low-density a-InGaZnO₄ (ρ = 5.53 g/cm³), O atom (bonded to 2 In and 2 Ga; 3.66 Å from the defect) at interstitial H (charge +1; as a hydroxyl; nearest metals In at 2.6 Å, In at 2.6 Å, Zn at 2.8 Å, Ga at 3.0 Å and Ga at 3.0 Å) by HSE06 on r2SCAN geometries (remark: such values missed their lab check; a learned potential made the glass) => ¹⁷O NMR quadrupolar coupling parameter C_Q 1.53 MHz